Simulation summary

rev-vdW-DF2 predicts that N2O* → N2* + O* on Rh(111) precovered with 9.9 O/nm² (A = 1.01 nm²) (remark: this method missed its lab check on clean surfaces' barriers; the barrier may be far too high, as the path may not begin at the reactant's lowest pose; the layer rearranges into a higher form than its reference, and a lower one may exist; the search may have missed a lower arrangement of the layer; it binds differently on the clean surface) has a ΔETS relative to the clean surface (gas-phase reference for both) of 1.24 eV.
r2SCAN+rVV10//rev-vdW-DF2 gives MoOCl4* + Si* → MoOCl3* + SiCl* on Mo(321) (5.4 Si/nm² precoverage) (A = 1.11 nm²) (remark: the same calculation in rev-vdW-DF2 missed its lab check on clean surfaces' barriers; only an estimate, as no saddle converged; the clean surface's value is doubtful) a ΔETS relative to the clean surface (gas-phase reference for both) of 3.73 eV.
r2SCAN+rVV10//rev-vdW-DF2 predicts that the reaction Ir(C2H4)2(Cp)* → Ir(cyclo[CCHCHCHCH])(C2H4)2* + H* on Ir(211) precovered with 7.7 NH per nm² (1.82 nm² cell) (remark: the same calculation in rev-vdW-DF2 missed its lab check on clean surfaces' barriers; it binds differently on the clean surface) has a ΔETS relative to the clean surface (gas-phase reference for both) of 3.91 eV.
optB88-vdW//rev-vdW-DF2 predicts that the reaction Ru(C2H5)Cp(CO)2* → Ru(CH3CH)Cp(CO)2* + H* on Ru(10-15) precovered with 8.9 NH per nm² (1.69 nm² cell) (remark: the same calculation in rev-vdW-DF2 missed its lab check on clean surfaces' barriers; it binds differently on the clean surface) has a ΔETS relative to the clean surface (gas-phase reference for both) of 1.33 eV.